Within HSE06, Cs2UI6 (Fm-3m, no. 225) (remark: doubtful) is found to have a DOS near E_F (about ±0.4 eV) of 0.467 states/eV per atom and a spin polarization ratio near the Fermi energy of 100 %.
Hg_Au (site 2 of 3) in Au5Cu6Zn (Immm, no. 71) (site fraction 1/15) was studied in r²SCAN+D3(BJ)-ATM, where its DOS near E_F (about ±0.4 eV) equals 0.281 states/eV per atom.
Within PBEsol, Sb substituting for Ge (5-fold site) in LaNiGe3 (I4mm) (1 in 15) is found to have a DOS near E_F (about ±0.4 eV) of 0.308 states/eV per atom.
Vac_In^{0} in Hf3Rh2In3 (P31m, no. 157) (48 atoms/cell) was studied in r²SCAN+SOC, where its DOS near E_F (about ±0.4 eV) equals 0.450 states/eV per atom.